non-crystalline InGaZnO4, 12 O atoms (those within 4 Å of the defect) at an O vacancy holding one H (charge +1; as H on metal; the missing O was bonded to 3 In and 1 Zn; nearest metals Zn at 1.8 Å, In at 2.1 Å, In at 2.4 Å, In at 2.5 Å and Ga at 3.6 Å)
functional: r2SCAN
remark: not checked against measurements; a learned potential made the glass; without the cell's charged background, about 0.2 eV higher per unit of positive charge
mean initial-state chemical shift in O 1s binding energy with respect to the same sites in the defect-free host: 0.20 eV

amorphous In-Ga oxide (In:Ga = 1:1), 12 O atoms (those within 4 Å of the defect) at an O vacancy (charge +2; the missing O was bonded to 2 In and 1 Ga; nearest metals In at 2.1 Å, In at 2.4 Å, Ga at 2.6 Å, Ga at 3.6 Å and In at 3.7 Å)
functional: r2SCAN
remark: not checked against measurements; a learned potential made the glass; includes a lasting rearrangement of the glass; without the cell's charged background, about 0.2 eV higher per unit of positive charge
mean initial-state chemical shift in O 1s binding energy with respect to the same sites in the defect-free host: -0.10 eV

amorphous oxide with a metal composition of In:Ga:Zn = 4:2:3, 13 O atoms (those within 4 Å of the defect) at an O vacancy holding one H (charge +1; as H on metal; the missing O was bonded to 3 In; nearest metals In at 2.0 Å, In at 2.2 Å, In at 2.2 Å, Ga at 3.0 Å and Zn at 3.1 Å)
functional: r2SCAN
remark: not checked against measurements; a learned potential made the glass; without the cell's charged background, about 0.2 eV higher per unit of positive charge
mean initial-state chemical shift in O 1s binding energy with respect to the same sites in the defect-free host: 0.19 eV

amorphous In-Ga-Zn oxide (In:Ga:Zn = 1:1:4), 11 non-hydroxyl O atoms (those within 4 Å of the defect) at interstitial H (charge -1; as a hydroxyl; nearest metals Zn at 2.4 Å, Zn at 2.4 Å, Ga at 3.1 Å, In at 3.4 Å and Ga at 3.4 Å)
functional: r2SCAN
remark: not checked against measurements; a learned potential made the glass; metals trap two of the electrons, and in HSE06 such forms are almost never as stable as charge +1; without the cell's charged background, about 0.2 eV higher per unit of positive charge
mean initial-state chemical shift in O 1s binding energy with respect to the same sites in the defect-free host: -0.03 eV

amorphous GaZnO_x (Ga/Zn = 5/1), 13 non-hydroxyl O atoms (those within 4 Å of the defect) at interstitial H (charge +1; as a hydroxyl; nearest metals Ga at 2.4 Å, Zn at 2.4 Å, Ga at 2.6 Å, Ga at 3.1 Å and Ga at 3.2 Å)
functional: r2SCAN
remark: not checked against measurements; a learned potential made the glass; without the cell's charged background, about 0.2 eV higher per unit of positive charge
mean initial-state chemical shift in O 1s binding energy with respect to the same sites in the defect-free host: 0.31 eV

amorphous oxide with a metal composition of In:Ga:Zn = 1:2:1, 17 O atoms (those within 4 Å of the defect) at an O vacancy holding one H (charge -1; as H on metal; the missing O was bonded to 2 In and 1 Ga; nearest metals Ga at 1.6 Å, In at 1.9 Å, In at 2.3 Å, In at 3.2 Å and Zn at 3.3 Å)
functional: r2SCAN
remark: not checked against measurements; a learned potential made the glass; metals trap two of the electrons, and in HSE06 such forms are almost never as stable as charge +1; without the cell's charged background, about 0.2 eV higher per unit of positive charge
mean initial-state chemical shift in O 1s binding energy with respect to the same sites in the defect-free host: -0.01 eV

amorphous In-Zn oxide (In:Zn = 5:1), 21 O atoms (those within 4 Å of the defect) at an O vacancy holding one H (charge -1; as H on metal; the missing O was bonded to 3 In; nearest metals In at 1.9 Å, In at 2.0 Å, In at 2.4 Å, In at 2.7 Å and Zn at 4.0 Å)
functional: r2SCAN
remark: not checked against measurements; a learned potential made the glass; the structure isn't a minimum in HSE06; it may ionize in a larger cell; metals trap two of the electrons, and in HSE06 such forms are almost never as stable as charge +1; without the cell's charged background, about 0.2 eV higher per unit of positive charge
mean initial-state chemical shift in O 1s binding energy with respect to the same sites in the defect-free host: -0.07 eV

amorphous oxide with a metal composition of In:Ga:Zn = 1:3:6, 10 non-hydroxyl O atoms (those within 4 Å of the defect) at interstitial H (charge +1; as a hydroxyl; nearest metals Zn at 2.2 Å, Zn at 2.4 Å, Zn at 2.4 Å, Ga at 2.6 Å and Zn at 2.8 Å)
functional: r2SCAN
remark: not checked against measurements; a learned potential made the glass; includes a lasting rearrangement of the glass; without the cell's charged background, about 0.2 eV higher per unit of positive charge
mean initial-state chemical shift in O 1s binding energy with respect to the same sites in the defect-free host: 0.07 eV

amorphous oxide with a metal composition of In:Ga:Zn = 2:1:3, 12 non-hydroxyl O atoms (those within 4 Å of the defect) at interstitial H (charge +1; as a hydroxyl; nearest metals In at 2.3 Å, Zn at 2.5 Å, In at 2.6 Å, Zn at 3.0 Å and In at 3.1 Å)
functional: r2SCAN
remark: not checked against measurements; a learned potential made the glass; without the cell's charged background, about 0.2 eV higher per unit of positive charge
mean initial-state chemical shift in O 1s binding energy with respect to the same sites in the defect-free host: 0.11 eV

monoclinic HfO2(010) between TiN(001) electrodes with 3.7 more O per nm², model's 4 O atoms bonded to one Hf and one Ti in the monoclinic HfO2(010) in a stack
functional: PBEsol on r2SCAN geometries
remark: atoms' shifts narrowly missed their lab check; one small model of the interface; the shift's zero is unsure by a few tenths of an eV
average initial-state O 1s BE shift vs. the mean BE in m-HfO2(010) at 3–5.5 Å from the metal: -0.23 eV
minimum initial-state O 1s core-level shift relative to the mean line position 3 to 5.5 Å from the metal in monoclinic HfO2(010): -0.25 eV
maximum O 1s BE shift without core-hole screening, w.r.t. the mean for the region of m-HfO2(010) lying 3 to 5.5 Å from the metal: -0.22 eV

amorphous SiO2 on rutile SnO2(101), model's 17 O atoms bonded to one Si and one Sn in the amorphous SiO2 in a stack
functional: PBEsol on HSE06 geometries
remark: atoms' shifts narrowly missed their lab check; one small model of the interface; includes this model's interface dipole
mean initial-state O 1s binding-energy shift (relative to the mean line inside the rutile SnO2): -0.75 eV
lowest initial-state O 1s binding-energy shift (relative to the mean line inside the rutile SnO2): -1.25 eV
highest initial-state O 1s binding-energy shift (relative to the mean line inside the rutile SnO2): 0.22 eV

amorphous In-Ga-Zn oxide (In:Ga:Zn = 5:1:3), 11 O atoms (those within 4 Å of the defect) at interstitial H (charge -1; as H on metal; nearest metals Zn at 1.7 Å, Ga at 1.7 Å, Zn at 2.8 Å, Zn at 2.9 Å and Ga at 3.1 Å)
functional: r2SCAN
remark: not checked against measurements; a learned potential made the glass; usually not the lowest form at this charge; includes a lasting rearrangement of the glass; without the cell's charged background, about 0.2 eV higher per unit of positive charge
mean initial-state chemical shift in O 1s binding energy with respect to the same sites in the defect-free host: -0.13 eV